Q: What does LDA on r2SCAN+rVV10 geometries give for a freestanding ZrO2 membrane with (110) faces and 7 cation layers, derived from the monoclinic P21/c polymorph (no adsorbates) (remark: not checked against measurements)?
A: The surface energy per unit area (mean of both faces) is 1.80 J m⁻², the energy with respect to the bulk monoclinic (P21/c) phase is 617.3 meV per cation and the absolute difference in E_vac between the top and bottom surfaces is 0.06 eV.

Task: estimate the PBEsol on r2SCAN+rVV10 geometries result for a freestanding Hf0.5Zr0.5O2 membrane with (001) faces and 6 cation layers, derived from the monoclinic P21/c polymorph (1×2 slab model, Hf and Zr on alternating atomic planes, nothing adsorbed) (remark: not checked against measurements).
Answer: surface energy per unit area (mean of both faces) 1.50 J m⁻², energy with respect to the bulk monoclinic (P21/c) phase 416.5 meV per cation, bulk energy of the parent phase with respect to monoclinic P21/c bulk 0.1 meV per cation and absolute difference in E_vac between the top and bottom surfaces 0.01 eV

Q: What does rev-vdW-DF2 give for the (10-12) surface of WAl5 [P6322] (outer planes as cut: Al2/Al2/AlW/Al2 at depths of 0.0/0.5/1.0/1.5 Å) (remark: not checked against measurements)?
A: The surface energy per unit area (at mid-range chemical potentials) is 1.71 J m⁻², the surface energy per unit area (Al-poor limit) is 1.73 J m⁻² and the surface energy per unit area (Al-rich limit) is 1.69 J m⁻².

Task: estimate the r2SCAN on r2SCAN+rVV10 geometries result for a freestanding HfO2 membrane with (-111) faces and 8 cation layers, derived from the monoclinic P21/c polymorph (4 H2O adsorbed on each surface per 44 Å² cell) (remark: the same calculation in r2SCAN+rVV10 missed its lab check).
Answer: surface energy per unit area (mean of both faces, relative to the crystal and free H2O at 0 K) -0.43 J m⁻² and adsorption energy per H2O relative to the bare film (negative if favorable) -1.148 eV